Simulation summary

We ran DFT (r2SCAN) on rhombohedral titanium monoaluminide [R-3m] and found that its density of states within about 0.2 eV of the Fermi level is 1.050 states/eV per atom and its mean Fermi velocity is 3.233 10⁵ m/s.

When a (010)-oriented monoclinic AuAsTe4 surface [C2/m] (4.2 Å thick) is calculated with MGGAC (remark: doubtful), the density of states within about 0.2 eV of the Fermi level is 0.615 states/eV per atom.

We ran DFT (r2SCAN) on a (11-20)-oriented rhombohedral hafnium gallium carbide Hf2GaC surface [R-3m] (8.1 Å thick) and found that its density of states within about 0.2 eV of the Fermi level is 0.498 states/eV per atom.

When the (100) surface of Sc5Co2In4 [Pbam] (11.2 Å film) is calculated with r2SCAN+rVV10, the density of states within about 0.2 eV of the Fermi level is 0.630 states/eV per atom.

When a (110)-oriented orthorhombic titanium vanadium oxide TiVO4 surface [C222_1] (13.8 Å thick) is calculated with DFT-PBEsol, the density of states within about 0.2 eV of the Fermi level is 0.278 states/eV per atom, the spin polarisation near the Fermi level is 75.28 % and the largest spin moment on one atom is 1.027 μB.

When a (010)-oriented monoclinic intermetallic Ca2Ga3Al surface [Cm] (6.7 Å thick) is calculated with DFT (r2SCAN) (remark: doubtful), the density of states within about 0.2 eV of the Fermi level is 0.484 states/eV per atom.

We ran HSE12s+SOC on a (110)-oriented monoclinic intermetallic CaMgAuIn surface [C2/m] (12.4 Å thick) and found that its density of states within about 0.2 eV of the Fermi level is 0.466 states/eV per atom.

We ran v2-sregTM on a (10-10)-oriented trigonal intermetallic Ta2Nb surface [P-3m1] (16.1 Å thick) and found that its density of states within about 0.2 eV of the Fermi level is 1.418 states/eV per atom.

When CrTaC2 [P4/mmm] is calculated with HISS, the density of states within about 0.2 eV of the Fermi level is 0.107 states/eV per atom, the spin polarisation near the Fermi level is 4.12 % and the largest spin moment on one atom is 2.573 μB.

When the (001) surface of CaMg4Au2 [P42/mnm] (11.1 Å film) is calculated with DFT-PBEsol (remark: doubtful), the density of states within about 0.2 eV of the Fermi level is 0.467 states/eV per atom.

We ran hybrid DFT (HSE06) on a (010)-oriented orthorhombic intermetallic Ca3Zn4 surface [Immm] (8.8 Å thick) and found that its density of states within about 0.2 eV of the Fermi level is 0.641 states/eV per atom.

When monoclinic intermetallic MgZr2 [C2/m] is calculated with r2SCAN+SOC, the density of states within about 0.2 eV of the Fermi level is 0.532 states/eV per atom and the mean Fermi velocity is 4.269 10⁵ m/s.

When a (11-20)-oriented hexagonal intermetallic SrAuBi surface [P-6m2] (7.2 Å thick) is calculated with hybrid DFT (HSE06), the density of states within about 0.2 eV of the Fermi level is 0.188 states/eV per atom.

When a (11-20)-oriented rhombohedral intermetallic Fe2CoNi surface [R3m] (7.4 Å thick) is calculated with DFT-PBEsol (remark: doubtful: the cells may differ in a second way, such as a distortion that only some of them made, so their differences needn't come from the stated change), the density of states within about 0.2 eV of the Fermi level is 1.121 states/eV per atom and the spin polarisation near the Fermi level is -66.60 %.

We ran hybrid DFT (HSE06) on a (010) film of Ag5Sn (about 9 Å thick ({110} on the underlying cubic axes)) and found that its density of states within about 0.2 eV of the Fermi level is 0.195 states/eV per atom.

When trigonal manganese gallium germanide Mn2Ga2Ge [P-3m1] is calculated with DFT (r2SCAN), the density of states within about 0.2 eV of the Fermi level is 0.562 states/eV per atom, the spin polarisation near the Fermi level is -55.95 % and the largest spin moment on one atom is 2.770 μB.